DFT results

C1 Mg1 Zr3 (space group #221) was studied in MACE-MPA-0 (machine-learned potential), where its longitudinal speed of sound in a polycrystal equals 5.944 km/s, its transverse speed of sound in a polycrystal equals 3.255 km/s and its elastic Debye temperature equals 402.4 K.
Fe2 O7 Sb2 (space group #12) was studied in r2SCAN meta-GGA (remark: not the ground state), where its longitudinal speed of sound in a polycrystal equals 4.835 km/s, its transverse speed of sound in a polycrystal equals 2.269 km/s and its elastic Debye temperature equals 315.6 K.
Within rVV10, Au4 Br1 I3 S4 (space group #1) (remark: doubtful: it relaxed to a cell whose proportions differ from the given one's by over 8%) is found to have a longitudinal speed of sound in a polycrystal of 2.498 km/s, a transverse speed of sound in a polycrystal of 1.349 km/s and an elastic Debye temperature of 147.2 K.
Within DFT (PBEsol), Al3 Gd2 La1 Te6 (space group #1) is found to have a longitudinal speed of sound in a polycrystal of 3.950 km/s, a transverse speed of sound in a polycrystal of 2.350 km/s and an elastic Debye temperature of 259.5 K.
I1 Li6 O5 P1 (space group #216) was studied in SevenNet-l3i5 (machine-learned potential), where its longitudinal speed of sound in a polycrystal equals 5.747 km/s, its transverse speed of sound in a polycrystal equals 3.292 km/s and its elastic Debye temperature equals 476.2 K.
Ag1 Ni1 Si6 Sr2 (space group #38) was studied in DFT (PBEsol), where its longitudinal speed of sound in a polycrystal equals 5.715 km/s, its transverse speed of sound in a polycrystal equals 3.231 km/s and its elastic Debye temperature equals 408.4 K.
Al1 Ga2 P1 Sb2 (space group #44) was studied in r2SCAN meta-GGA, where its longitudinal speed of sound in a polycrystal equals 4.942 km/s, its transverse speed of sound in a polycrystal equals 2.869 km/s and its elastic Debye temperature equals 320.3 K.
Ag2 Ca4 Ir3 Rh1 (space group #8) was studied in DFT (PBEsol), where its longitudinal speed of sound in a polycrystal equals 4.118 km/s, its transverse speed of sound in a polycrystal equals 2.067 km/s and its elastic Debye temperature equals 251.1 K.
Within DFT (PBEsol), Cu1 Pt2 Ru3 Sc3 Zr3 (space group #44) is found to have a longitudinal speed of sound in a polycrystal of 4.868 km/s, a transverse speed of sound in a polycrystal of 2.209 km/s and an elastic Debye temperature of 289.1 K.
Within DFT (PBEsol), C1 Ga2 Sc6 (space group #225) is found to have a longitudinal speed of sound in a polycrystal of 6.203 km/s, a transverse speed of sound in a polycrystal of 3.764 km/s and an elastic Debye temperature of 465.5 K.
TiAg3S4 (space group P-43m) was studied in MACE-MPA-0 (machine-learned potential), where its longitudinal speed of sound in a polycrystal equals 2.828 km/s, its transverse speed of sound in a polycrystal equals 1.557 km/s and its elastic Debye temperature equals 169.8 K.
In1 Pd1 Sn1 (space group #216) was studied in PET-OMAD-S (machine-learned potential), where its longitudinal speed of sound in a polycrystal equals 3.684 km/s, its transverse speed of sound in a polycrystal equals 1.705 km/s and its elastic Debye temperature equals 205.1 K.
Cu3 Li1 (space group #25) was studied in DFT (PBEsol), where its longitudinal speed of sound in a polycrystal equals 4.822 km/s, its transverse speed of sound in a polycrystal equals 2.409 km/s and its elastic Debye temperature equals 356.5 K.
Within DFT (PBEsol), Ni5 Si1 (space group #65) is found to have a longitudinal speed of sound in a polycrystal of 6.470 km/s, a transverse speed of sound in a polycrystal of 3.279 km/s and an elastic Debye temperature of 502.1 K.
Cr3 Mo1 Nb2 (space group #166) was studied in HSE06 hybrid DFT, where its longitudinal speed of sound in a polycrystal equals 6.158 km/s, its transverse speed of sound in a polycrystal equals 2.426 km/s and its elastic Debye temperature equals 336.5 K.
Co4 Nb1 Rh1 (space group #216) was studied in r2SCAN meta-GGA (remark: doubtful), where its longitudinal speed of sound in a polycrystal equals 5.901 km/s, its transverse speed of sound in a polycrystal equals 2.964 km/s and its elastic Debye temperature equals 427.8 K.